We ran DFT (r2SCAN) on the 16 O atoms (those within 4 Å of the defect) at an O vacancy holding one H (charge -1; as H on metal; the missing O was bonded to 1 In, 1 Ga and 1 Zn; nearest metals Zn at 1.5 Å, Ga at 1.8 Å, In at 2.0 Å, Ga at 2.7 Å and Zn at 3.5 Å) in amorphous oxide with a metal composition of In:Ga:Zn = 2:1:1 (remark: not checked against measurements; a learned potential made the glass; the structure isn't a minimum in HSE06; it may ionize in a larger cell; metals trap two of the electrons, and in HSE06 such forms are almost never as stable as charge +1; without the cell's charged background, about 0.2 eV higher per unit of positive charge) and found that its mean initial-state O 1s binding-energy shift (relative to the same atoms without the defect) is -0.14 eV.
When the metal atom (of those within 4 Å) whose 1s level changes most at interstitial H (charge +1) in amorphous oxide with a metal composition of In:Ga:Zn = 2:2:1 is calculated with HSE06 ΔSCF on r²SCAN geometries (remark: not checked against measurements; a learned potential made the glass; without the cell's charged background, about 0.2 eV higher per unit of positive charge; some sites include a lasting rearrangement of the glass), the core-level Zn 2p binding-energy shift (relative to its element's mean in the defect-free film, mean over 11 sites where that is Zn) is 0.18 eV and the core-level Zn 2p binding-energy shift (relative to its element's mean in the defect-free film, lowest of 11 sites where that is Zn) is -0.29 eV.